Formula  Space group  Method  Remark  Result
HgPt3Al8  Pm-3m  DFT-r2SCAN  -  calculated energy band gap 0.00 eV
Ge2S2SeTe  P3m1  rVV10  without LO-TO splitting  ω_max(Γ) 340 cm^-1